DFT results

compound, symmetry, case, functional, remark, substitutional energy [eV]
In6NPSb4, "Pmm2, orthorhombic", "germanium on the antimony site (site 1 of 2), 1 out of 8", SOGGA, doubtful: it includes the strain energy of another functional's geometry, 0.49
In8P5Sb3, Pm, "As substituting for Sb (site 1 of 3), 1 in 6", r2SCAN, -, -0.56
Y4As3Te, "Pmmm, orthorhombic", "phosphorus on the tellurium site, 1 out of 4", LDA, doubtful: it includes the strain energy of another functional's geometry, -0.65
MnCo2Ge, "Fm-3m, cubic", "iron on the germanium site, 1 out of 8", r2SCAN+rVV10, doubtful: it includes the strain energy of another functional's geometry, 0.48
LiScI4, "C2/m, monoclinic", "selenium on the iodine site (next to 1 Li and 2 Sc), 1 out of 24", rVV10, -, 1.63
TiSn2S2Se4, Cm, "I substituting for Se (site 1 of 4), 1 in 12", r2SCAN+D3(BJ), -, -0.30
AgIn5S4Se4, "P-42m, tetragonal", "aluminum on the indium site (next to 2 S and 2 Se), 1 out of 10", HSE06, -, -0.97
NaPbIrH6, "F-43m, cubic", "nickel on the iridium site, 1 out of 4", LDA, doubtful: it includes the strain energy of another functional's geometry, 2.38
SbTaO4, Pnna, "Sn substituting for Ta, 1 in 8", r2SCAN, -, 6.54
stannite Cu2HgSnSe4, "I-42m, tetragonal", "bismuth on the tin site, 1 out of 5", N12, doubtful, 0.88
CsLiCdTe2, "I-4m2, tetragonal", "potassium on the cesium site, 1 out of 9", HSE06, -, 0.32
CaTi2O4-type magnesium aluminum oxide, -, "sulfur on the oxygen site (next to 2 Al and 2 Mg), 1 out of 40", HSE06, -, 5.99
gallium(II) selenide (GaSe), "P-6m2, hexagonal", "boron on the selenium site (site 1 of 2), 1 out of 16", r2SCAN+rVV10, -, 4.25
Sc4Se3S, Cmmm, "Cl substituting for Se (site 2 of 2), 1 in 12", PBEsol, -, 0.90
ordered CoGe0.625Si0.375, "R3, rhombohedral", "zinc on the cobalt site (site 4 of 4), 1 out of 16", HSE06, -, 1.47
L10 NiPt, P4/mmm, "Ge substituting for Pt, 1 in 16", mBEEF, doubtful: it includes the strain energy of another functional's geometry, -1.71
Ti3C2Si, P63/mmc, "Zn substituting for Ti (6-fold site), 1 in 24", PET-OMAD-S (machine-learned potential), -, 5.25
Sc5Ge3, "P63/mcm, hexagonal", "sodium on the scandium site (15-fold site), 1 out of 20", PET-OMAD-S (machine-learned potential), -, 1.92
Ni7GaAs2, "I4/mmm, tetragonal", "phosphorus on the arsenic site, 1 out of 10", PBEsol, -, -1.05
Zn2SiO5, "Cm, monoclinic", "aluminum on the zinc site, 1 out of 8", r2SCAN+D3(BJ)-ATM, -, -3.95
ordered Cd0.6Hg0.4Se, "Cm, monoclinic", "silver on the cadmium site (site 2 of 2), 1 out of 9", r2SCAN, -, 1.82
CaRu6P4, P-6m2, "O substituting for P (9-fold site), 1 in 12", PBEsol, -, 4.20
Ag5Al7, Pm, "Au substituting for Ag (site 4 of 5), 1 in 10", PBEsol, -, -0.61
AgCu2AlS4, "I-42m, tetragonal", "cadmium on the aluminum site, 1 out of 4", PET-OMat-S (machine-learned potential), -, 2.16
Cd6SSe2Te3, "Pmm2, orthorhombic", "chlorine on the selenium site, 1 out of 4", r2SCAN, -, 0.56
V5Mo, "P-3m1, trigonal", "hafnium on the vanadium site (site 1 of 3), 1 out of 30", MACE-MPA-0 (machine-learned potential), -, 1.10
Mn2Co21B6, "Fm-3m, cubic", "copper on the cobalt site (3-fold site), 1 out of 21", SOGGA11, doubtful: it includes the strain energy of another functional's geometry, 0.62
TiVRu, "I4mm, tetragonal", "niobium on the titanium site, 1 out of 9", HSE06, -, 0.50
germanium(IV) sulfide (GeS2), "Fdd2, orthorhombic", "platinum on the germanium site (site 2 of 2), 1 out of 12", HSE06, -, 2.37
Bi3TaO7, C2221, "W substituting for Ta, 1 in 4", r2SCAN+D3(BJ), doubtful: it includes the strain energy of another functional's geometry, 3.58
Nb6PtAg, "Pm-3, cubic", "copper on the platinum site, 1 out of 4", WC, doubtful: it includes the strain energy of another functional's geometry, 2.14
Ti6Al2O, "Fm-3m, cubic", "tungsten on the titanium site, 1 out of 24", PBEsol, doubtful, 0.97